Calculations on orthorhombic Na$_{3}$VO$_{4}$ (sodium orthovanadate) (space group Pmn2$_{1}$) with r²SCAN+U yield a formation energy of -2.29 eV/atom. In experiments on Na3VO4 (phase not stated), the formation enthalpy is -1768 kJ/mol (298 K).

Calculations on monoclinic B$_{2}$O$_{6}$SiSr (space group C2/c) with DFT-PBE yield a formation energy of -2.44 eV/atom.

With r²SCAN+U, we obtain for RbMn2Cl6 (space group I-4m2) a formation energy of -1.57 eV/atom.

Calculations on K5Cu4O9 (space group Immm) with DFT (r2SCAN) yield a formation energy of -1.08 eV/atom.